First-principles data

TiNi6Si (P4/mmm) / r²SCAN / calculated density 8.16 g/cm^3 / energy relative to competing phases 25 meV atom⁻¹ / energy of cohesion 5.08 eV per atom / total density of states (TDOS) at EF 0.33 per eV per atom
ScTiN2 (I41/amd) / r²SCAN / calculated density 4.86 g/cm^3 / energy relative to competing phases 26 meV atom⁻¹ / energy of cohesion 6.61 eV per atom / total density of states (TDOS) at EF 0.33 per eV per atom
NaCu2NbS4 (Ama2) / r²SCAN / calculated density 3.22 g/cm^3 / energy relative to competing phases 25 meV atom⁻¹ / energy of cohesion 4.27 eV per atom
TiV2Mo3B4 (Amm2) / r²SCAN / calculated density 7.41 g/cm^3 / energy relative to competing phases 2 meV atom⁻¹ / energy of cohesion 6.28 eV per atom / total density of states (TDOS) at EF 0.29 per eV per atom
Al2(CN2)3 (R-3c) / r²SCAN+rVV10 / calculated density 2.51 g/cm^3 / energy relative to competing phases 58 meV atom⁻¹ / energy of cohesion 5.97 eV per atom
TbPdSb2 (P4/nmm) / r²SCAN / calculated density 8.97 g/cm^3 / energy relative to competing phases 68 meV atom⁻¹ / total density of states (TDOS) at EF 0.54 per eV per atom
MoCl3 (P63/mcm) / r²SCAN+U+rVV10 / calculated density 3.29 g/cm^3 / energy relative to competing phases 45 meV atom⁻¹; vs experiment: MoCl3 (phase not stated): density 3.74 g/cm³
Ho6RuO12 (R-3) / r²SCAN / calculated density 8.51 g/cm^3 / energy relative to competing phases 14 meV atom⁻¹